Calculated properties

bcc zirconium by PBEsol+SOC → average DOS within approximately ±0.2 eV of the Fermi level 1.855 states/eV per atom, Fermi velocity averaged over the Fermi surface 3.981 10⁵ m/s
V2CrFe [Fm-3m], on the lattice of V2MoFe by BLYP → average DOS within approximately ±0.2 eV of the Fermi level 0.733 states/eV per atom, maximum local spin moment 0.001 Bohr magnetons